PBEsol ΔSCF on r²SCAN+rVV10 geometries run on α-cristobalite SiO2(101) with 4.9 Si-CH3 per nm², Sn atom (in C4H12N2Sn, which has no bond to the surface; bonded to 2 N) of reacted Sn(NMe2)4 (split into C7H21N3Sn (with CH3 from the slab, with no bond to the surface) and C2H6N (on Si)), coverage 0.61 per nm² (remark: not checked against measurements; other products may be lower) finished: core-level Sn 3d5/2 binding-energy shift (relative to Sn bonded to 4 N in gaseous Sn(NMe2)4) = -1.34 eV
PBEsol ΔSCF on r²SCAN+rVV10 geometries run on clean Si-Co-Si trilayer-terminated CoSi2(111), Sn atom (in C6H18N3Sn; bonded to 3 N, and to Co and 2 Si of the surface) of reacted Sn(NMe2)4 (split into C6H18N3Sn (on Co and Si) and C2H6N (on Si)), adsorption density 0.91 nm⁻² (remark: not checked against measurements; other products may be lower) finished: core-level Sn 3d5/2 binding-energy shift (relative to Sn bonded to 4 N in gaseous Sn(NMe2)4, after adding the adsorbate-free surface's work function) = -0.22 eV
RPBE ΔSCF on r²SCAN+rVV10 geometries run on gaseous bis(bis(trimethylsilyl)amido)tin (Sn(hmds)2), Sn atom (bonded to 2 N), free gas-phase molecule finished: core-level Sn 3d5/2 binding-energy shift (relative to Sn bonded to 4 C in gaseous SnMe4) = 0.43 eV
HSE06 ΔSCF on r²SCAN+rVV10 geometries run on gaseous tin tetrafluoride (SnF4), Sn atom (bonded to 4 F), free gas-phase molecule finished: core-level Sn 3d5/2 binding-energy shift (relative to Sn bonded to 4 C in gaseous SnMe4) = 5.03 eV
r²SCAN ΔSCF on r²SCAN+rVV10 geometries run on gaseous tetrakis(tert-butoxo)tin (Sn(OtBu)4), Sn atom (bonded to 4 O), free gas-phase molecule finished: core-level Sn 3d5/2 binding-energy shift (relative to Sn bonded to 4 C in gaseous SnMe4) = 0.92 eV, initial-state part of the Sn 3d5/2 shift (relative to Sn bonded to 4 C in gaseous SnMe4) = 1.01 eV, final-state (screening) part of the Sn 3d5/2 shift (relative to Sn bonded to 4 C in gaseous SnMe4) = -0.09 eV
r²SCAN ΔSCF on r²SCAN+rVV10 geometries run on gaseous bis(1-dimethylamino-2-methyl-2-propoxo)tin (Sn(dmamp)2), Sn atom (bonded to 2 O and 2 N), isolated molecule finished: core-level Sn 3d5/2 binding-energy shift (relative to Sn bonded to 4 C in gaseous SnMe4) = -0.58 eV, initial-state part of the Sn 3d5/2 shift (relative to Sn bonded to 4 C in gaseous SnMe4) = -0.43 eV, final-state (screening) part of the Sn 3d5/2 shift (relative to Sn bonded to 4 C in gaseous SnMe4) = -0.15 eV
RPBE ΔSCF on r²SCAN+rVV10 geometries run on gaseous bis(acetylacetonato)tin (Sn(acac)2), Sn atom (bonded to 4 O), isolated molecule finished: core-level Sn 3d5/2 binding-energy shift (relative to Sn bonded to 4 C in gaseous SnMe4) = 0.59 eV
RPBE ΔSCF on r²SCAN+rVV10 geometries run on clean NiSi(010) slab (Miller indices referred to the Pnma cell with b shortest), Sn atom (in Cl2Sn; bonded to 2 Cl, and to Si of the surface) of reacted SnCl4 (split into Cl2Sn (on Ni and Si) and 2 × Cl (on Si)), adsorption density 0.89 nm⁻² (remark: not checked against measurements; the thin slab distorts; the surface is metastable, as it has a lower form; other products may be lower) finished: Sn 3d5/2 chemical shift from tin bonded to 4 Cl in the free SnCl4 molecule, vacuum-referenced by adding the adsorbate-free surface's work function = -4.52 eV
r²SCAN ΔSCF on r²SCAN+rVV10 geometries run on gaseous tetraethyltin (SnEt4), Sn atom (bonded to 4 C), free gas-phase molecule finished: core-level Sn 3d5/2 binding-energy shift (relative to Sn bonded to 4 C in gaseous SnMe4) = -0.46 eV, initial-state part of the Sn 3d5/2 shift (relative to Sn bonded to 4 C in gaseous SnMe4) = -0.19 eV, final-state (screening) part of the Sn 3d5/2 shift (relative to Sn bonded to 4 C in gaseous SnMe4) = -0.27 eV
r²SCAN ΔSCF on r²SCAN+rVV10 geometries run on gaseous (tert-butyl)tris(dimethylamido)tin (Sn(tBu)(NMe2)3), Sn atom (bonded to 3 N and C), free gas-phase molecule finished: core-level Sn 3d5/2 binding-energy shift (relative to Sn bonded to 4 C in gaseous SnMe4) = -0.05 eV, initial-state part of the Sn 3d5/2 shift (relative to Sn bonded to 4 C in gaseous SnMe4) = 0.29 eV, final-state (screening) part of the Sn 3d5/2 shift (relative to Sn bonded to 4 C in gaseous SnMe4) = -0.34 eV
PBEsol ΔSCF on r²SCAN+rVV10 geometries run on hydroxylated (0001) surface of α-Al2O3 with a bridging OH density of 15.3 nm⁻², Sn atom (in F3Sn; bonded to 3 F, and to 2 O of the surface) of reacted SnF4 (split into F3HOSn (with OH from the slab, on O) and F (on Al)), adsorption density 0.73 nm⁻² (remark: not checked against measurements; other products may be lower; less sure, as electrons probably drifted into a level that the hole pulls down) finished: XPS chemical shift of Sn 3d5/2 vs. Sn bonded to 4 F in SnF4(g) = -4.00 eV